Computed values

N substituting for O near the a-HfO₂/a-InGa₃Zn₂O₈ interface, at a depth of 2.3 Å in amorphous InGa₃Zn₂O₈ from interface 1 by TASK (remark: one site in one model; includes a wider rearrangement of the stack; its depth differs with its charge; the same calculation in HSE06 missed its lab check) → (+4/+1) charge transition level above the VBM of amorphous InGa₃Zn₂O₈ 1.40 eV, (+4/0) charge transition level above the VBM of amorphous InGa₃Zn₂O₈ 1.34 eV
W on Ga's site near the interface of amorphous Al2O3 on amorphous InGa3Zn2O8, 0.6 Å into the amorphous InGa3Zn2O8 from interface 1 by TASK (remark: one site in one model; one charge is only metastable; includes a wider rearrangement of the stack; an unsure charge correction) → (+3/+2) charge transition level above the VBM of amorphous InGa₃Zn₂O₈ 4.08 eV, (+3/+1) charge transition level above the VBM of amorphous InGa₃Zn₂O₈ 3.31 eV